Computed values

zinc-blende aluminum phosphide, (110)-oriented surface, 11.6 Å film by PBEsol -> E_surf 1.0 J/m²
rhombohedral MoNaO2 in R-3m, (11-20)-oriented surface, 4.2 Å film by r2SCAN (remark: doubtful: it includes the strain energy of another functional's geometry) -> E_surf 1.4 J/m²
hexagonal Ga2Ca in P63/mmc, (10-10)-oriented surface, 11.5 Å film by LDA (remark: doubtful: it includes the strain energy of another functional's geometry) -> E_surf 1.5 J/m²
CoNiGeSi in P21, (100) surface, 13.7 Å film by SevenNet-0 (machine-learned potential) -> E_surf 0.9 J/m²
tetragonal cobalt distannide (CoSn2) in I4/mcm, (101)-oriented surface, 8.3 Å film by PBE -> E_surf 0.7 J/m²
ZnTe in F-43m, (110) surface, 6.6 Å film by CHGNet 0.3.0 (machine-learned potential) -> E_surf 0.1 J/m² [measured: surface energy 0.56 J/m² ((110) face, fracture energy, fracture experiments)]
tetragonal Cu2Ca3O4Cl2 in I4/mmm, (101)-oriented surface, 11.4 Å film by LDA (remark: doubtful: it includes the strain energy of another functional's geometry) -> E_surf 1.2 J/m²
LuCrO3 in Pnma, (100) surface, 5.5 Å film by PBEsol (remark: not the ground state) -> E_surf 1.6 J/m²
cubic calcium hydride (CaH2) in Fm-3m, (110)-oriented surface, 11.4 Å film by WC (remark: doubtful: it includes the strain energy of another functional's geometry) -> E_surf 0.6 J/m²
rhombohedral Pb2SeTe in R-3m, (11-20)-oriented surface, 9.0 Å film by PBE -> E_surf 0.2 J/m²
orthorhombic Cu2AgPt in Pmm2, (110)-oriented surface, 8.8 Å film by WC (remark: doubtful: it includes the strain energy of another functional's geometry) -> E_surf 1.6 J/m²
monoclinic SnBaS2 in P21/c, (010)-oriented surface, 12.5 Å film by PBE -> E_surf 0.2 J/m²
monoclinic CuNi in C2/m, (100)-oriented surface, 4.0 Å film by revPBE (remark: doubtful: it includes the strain energy of another functional's geometry) -> E_surf 1.7 J/m²
hexagonal CdAg3 in P63/mmc, (0001)-oriented surface, 7.2 Å film by revPBE (remark: doubtful: it includes the strain energy of another functional's geometry) -> E_surf 0.4 J/m²
monoclinic AgSe in C2/c, (010)-oriented surface, 6.2 Å film by PBEsol (remark: doubtful) -> E_surf 0.7 J/m²
FeNiB in Fmmm, (110) surface, 3.6 Å film by PET-OMat-S (machine-learned potential) -> E_surf 2.3 J/m²
TlBi in F-43m, (110) surface, 9.7 Å film by PET-OMat-S (machine-learned potential) (remark: doubtful: the cells may differ in a second way, such as a distortion that only some of them made, so their differences needn't come from the stated change) -> E_surf 0.2 J/m²
hexagonal Ag3Au in P63/mmc, (0001)-oriented surface, 9.4 Å film by MACE-MPA-0 (machine-learned potential) -> E_surf 0.7 J/m²
orthorhombic MnNbB2 in Amm2, (010)-oriented surface, 6.4 Å film by PBE -> E_surf 3.1 J/m²
B1 lithium hydride, (001)-oriented surface, 10.1 Å film by PBE -> E_surf 0.3 J/m²
4H-Ag in P63/mmc, (0001) surface, 4.7 Å film by SevenNet-0 (machine-learned potential) -> E_surf 0.8 J/m² [measured: Ag (phase not stated): mean surface energy 1.12 J/m² (at melting point)]
MgSiO3 in C2/m, (001) surface, 22.2 Å film by PBE -> E_surf 1.4 J/m²
orthorhombic magnesium germanium nitride in Pna21, (100)-oriented surface, 8.3 Å film by PW91 (remark: doubtful: it includes the strain energy of another functional's geometry) -> E_surf 1.7 J/m²
rhombohedral Al4CuRu in R-3m, (11-20)-oriented surface, 8.1 Å film by PBEsol -> E_surf 1.5 J/m²
rhombohedral AuPd in R-3m, (11-20)-oriented surface, 7.1 Å film by r2SCAN (remark: doubtful: it includes the strain energy of another functional's geometry) -> E_surf 1.4 J/m²
Y2O3 in P-421c, (001) surface, 8.8 Å film by PBEsol -> E_surf 1.3 J/m² [measured: Y2O3 (cubic, Ia-3): mean surface energy 1.66 J/m² (surface enthalpy)]
orthorhombic ZrHfAs4 in Pmn21, (100)-oriented surface, 3.7 Å film by PBEsol -> E_surf 1.1 J/m²
hexagonal SnCuCo in P63/mmc, (11-20)-oriented surface, 6.4 Å film by PBEsol -> E_surf 1.1 J/m²
orthorhombic Ti5CN4 in Immm, (010)-oriented surface, 6.4 Å film by PBE -> E_surf 1.3 J/m²
monoclinic zirconia in P21/c, (001)-oriented surface, 5.2 Å film by r2SCAN -> E_surf 1.4 J/m² [measured: ZrO2 (monoclinic, P21/c): mean surface energy 1.9 J/m² (surface enthalpy, derived from calorimetric data)]
hexagonal RhRu in P-6m2, (11-20)-oriented surface, 4.0 Å film by PBEsol -> E_surf 3.2 J/m²
BN in F-43m, (110) surface, 5.1 Å film by PBE -> E_surf 2.7 J/m²